formula	symmetry	functional	result
trigonal Bi<sub>2</sub>Pt	No. 157	r²SCAN+rVV10	reflectance (450 nm) 62 %; reflectance (550 nm) 63 %; reflectance (633 nm) 63 %; reflectance (650 nm) 62 %
CaCu	No. 62	r2SCAN	formation energy -0.11 eV per atom